Simulation summary

ordered GeSe$_{0.25}$Te$_{0.125}$S$_{0.625}$ (#8) | HSE06 hybrid DFT (remark: doubtful: it includes the strain energy of another functional's geometry) | energy of mixing from Ge4SeTe3 and Ge4SeS3 in the Pm structure: -24.75 meV/atom
ordered GeSe$_{0.25}$Te$_{0.5}$S$_{0.25}$ (#8) | rVV10 | energy of mixing from Ge4SeTe3 and Ge4SeS3 in the Pm structure: 16.33 meV/atom
ordered GeSe$_{0.25}$Te$_{0.25}$S$_{0.5}$ (#6) | HSE06 hybrid DFT (remark: doubtful: it includes the strain energy of another functional's geometry) | energy of mixing from Ge4SeTe3 and Ge4SeS3 in the Pm structure: -6.429 meV/atom